Calculated properties

Q: What does MS-PBEl give for v_Sc (q = 0) in Sc2PdCu (space group Fm-3m, cubic) (supercell size: 32 atoms)?
A: The density of states within about 0.4 eV of the Fermi level is 0.662 states/eV per atom.

Task: estimate the PET-OMAD-S (machine-learned potential) result for a neutral Ti vacancy (site 3 of 3) in ZrTi5C6 (space group P-3m1) (48-atom cell, from the pure elements) (remark: doubtful: the cell's symmetry or starting geometry may have kept it from a lower structure).
Answer: formation energy 9.16 eV

Q: What does PBEsol give for Cs2HfCl4Br2 (space group C2/m, monoclinic) (remark: doubtful)?
A: The hole mass (harmonic mean over directions) is 2.615 m_e.

Q: What does PBEsol+DMFT give for KBaVF6 (space group P3m1, trigonal)?
A: The largest lasting moment of a d shell in the paramagnet is 1.964 μB and the largest instantaneous moment of a d shell is 2.081 μB.

Q: What does MACE-MPA-0 (machine-learned potential) give for the (110) surface of Ag7Cu3 (space group P4/mmm) (8.1 Å film)?
A: The surface energy is 0.89 J/m².

Q: What does r2SCAN-L give for Mg6ZnGa (space group I4/mmm) (remark: doubtful)?
A: The density of states within about 0.4 eV of the Fermi level is 0.373 states/eV per atom.

Task: estimate the GFN1-xTB (tight binding) result for SnSi3C2Ge2 (space group Fmm2, orthorhombic) (remark: doubtful: it relaxed to a cell whose proportions differ from the given one's by over 8%).
Answer: density of states within about 0.4 eV of the Fermi level 0.166 states/eV per atom

Task: estimate the r2SCAN result for P_O in MgCdZn2O4 (space group I-4, tetragonal) (1/16 substitution).
Answer: lattice constant a 4.726 Å, lattice constant c 9.490 Å, mean distance from the doped site to its 4 nearest neighbours 2.338 Å and change in volume per atom 3.586 %